Calculated properties

Q: What does B2GP-PLYP-D3(BJ)//ωB97X-D3(BJ) give for the gas-phase dissociative ionization e⁻ + SnCl(OMe) → Sn(OMe) + Cl⁺ + 2 e⁻ (remark: not checked against measurements)?
A: The thermochemical threshold energy at 0 K is 17.05 eV.